Calculated properties

Compound  System  Method  Remark  Result
amorphous In-Zn-O with In:Zn = 5:1  In atom (bonded to 6 O at 2.13 to 2.32 Å) (the lower in coupling of 2 such), defect-free, melt-quenched sample 1  r2SCAN meta-GGA  such values missed their lab check, which had only other elements; a learned potential made the glass  ¹¹⁵In C_Q -164 MHz; quadrupole asymmetry parameter η 0.28
amorphous InGaZnO4 of low density (5.24 g/cm³)  In atom (bonded to 4 O at 2.04 to 2.12 Å), defect-free, quenched sample 1  r2SCAN meta-GGA  such values missed their lab check, which had only other elements; a learned potential made the glass  ¹¹⁵In C_Q -225 MHz; quadrupole asymmetry parameter η 0.24
In2O3 with an amorphous structure  In atom (bonded to 6 O at 2.11 to 2.48 Å), defect-free, melt-quenched sample 2  LAK on r2SCAN geometries  such values missed their lab check, which had only other elements; a learned potential made the glass  ¹¹⁵In C_Q 266 MHz
amorphous In-Ga-Zn oxide (In:Ga:Zn = 3:1:1)  In atom (bonded to 5 O; to 6 O without the defect; 2.42 Å from the defect) at an O vacancy (charge +2; the missing O was bonded to 2 In and 2 Zn; nearest metals Zn at 2.2 Å, In at 2.4 Å, In at 2.5 Å, Zn at 2.7 Å and Ga at 3.4 Å)  HSE06 on r2SCAN geometries  such values missed their lab check, which had only other elements; a learned potential made the glass  ¹¹⁵In C_Q 169 MHz
a-In–Ga–Zn–O with cation ratio In:Ga:Zn = 5:1:6  In atom (bonded to 6 O; 3.09 Å from the defect) at interstitial H (charge +1; as a hydroxyl; nearest metals Zn at 2.5 Å, In at 2.5 Å, Ga at 2.6 Å, Zn at 2.7 Å and Zn at 3.0 Å)  r2SCAN meta-GGA  such values missed their lab check, which had only other elements; a learned potential made the glass; includes a lasting rearrangement of the glass  ¹¹⁵In C_Q 213 MHz; quadrupole asymmetry parameter η 0.58
amorphous In-Ga-O with In:Ga = 3:1  In atom (bonded to 5 O at 2.09 to 2.24 Å), defect-free, melt-quenched sample 2  r2SCAN meta-GGA  such values missed their lab check, which had only other elements; a learned potential made the glass  ¹¹⁵In C_Q 257 MHz; quadrupole asymmetry parameter η 0.32
amorphous In-Ga-Zn oxide (In:Ga:Zn = 4:1:1)  In atom (bonded to 5 O and 1 H; to 5 O without the defect; 1.95 Å from the defect) at an O vacancy holding one H (charge -1; as H on metal; the missing O was bonded to 3 In and 1 Zn; nearest metals Ga at 1.7 Å, In at 1.7 Å, In at 2.5 Å, In at 2.9 Å and Zn at 3.2 Å)  HSE06 on r2SCAN geometries  such values missed their lab check, which had only other elements; a learned potential made the glass; metals trap two of the electrons, and in HSE06 such forms are almost never as stable as charge +1  ¹¹⁵In C_Q 202 MHz
a-In–Ga–Zn–O with cation ratio In:Ga:Zn = 2:1:1  In atom (bonded to 7 O; to 6 O without the defect; 2.71 Å from the defect) at interstitial H (charge -1; as a hydroxyl; nearest metals Ga at 2.4 Å, In at 2.7 Å, In at 2.7 Å, In at 2.8 Å and In at 2.8 Å)  r2SCAN meta-GGA  such values missed their lab check, which had only other elements; a learned potential made the glass; metals trap two of the electrons, and in HSE06 such forms are almost never as stable as charge +1  ¹¹⁵In C_Q -144 MHz; quadrupole asymmetry parameter η 0.61